Computed values

At the MACE-MPA-0+D3(BJ) (machine-learned potential) level, SrAuO2 [C2/m] shows a formation energy of -1.7 eV atom⁻¹.

At the PET-OMat-S (machine-learned potential) level, ZrRu2Si2 [I4/mmm] shows a formation energy of -0.8 eV atom⁻¹.

According to MACE-MPA-0 (machine-learned potential), Mg2LaCu [F-43m] has a formation energy of -0.1 eV atom⁻¹.

At the PET-MAD-S 1.6 (machine-learned potential) level, rhombohedral NaMg<sub>4</sub>As<sub>3</sub> [R-3m, no. 166] shows a formation energy of -0.8 eV atom⁻¹.

At the r²SCAN level, trigonal Hg<sub>2</sub>Zn<sub>4</sub>Se<sub>3</sub>Te<sub>3</sub> [P3m1, no. 156] shows a formation energy of -0.5 eV atom⁻¹.

According to OFR2, YSn3As4 [Pm-3m] (remark: doubtful: it includes the strain energy of another functional's geometry) has a formation energy of -0.4 eV atom⁻¹.

According to PET-MAD-S 1.6 (machine-learned potential), YSF [Pnma] has a formation energy of -3.4 eV atom⁻¹.

According to GGA-PBEsol, Al5PSb4 [Imm2] has a formation energy of -0.2 eV atom⁻¹.

In experiments on C2CdN2S2 (phase not stated), the formation enthalpy is 12.43 kcal/mol, or 0.077 eV/atom (298 K). At the HSE06+D3(BJ) level, monoclinic C<sub>2</sub>CdN<sub>2</sub>S<sub>2</sub> [P2<sub>1</sub>/c, no. 14] shows a formation energy of 0.1 eV atom⁻¹.

According to TPSS, orthorhombic TiVSi<sub>2</sub> [Pmc2<sub>1</sub>, no. 26] has a formation energy of -0.6 eV atom⁻¹.

At the PET-OMat-S (machine-learned potential) level, trigonal Hg<sub>8</sub>SeTe<sub>7</sub> [P3m1, no. 156] shows a formation energy of -0.2 eV atom⁻¹.

According to GGA-PBEsol, orthorhombic ZnSn<sub>2</sub>O<sub>5</sub> [Cmcm, no. 63] has a formation energy of -1.6 eV atom⁻¹.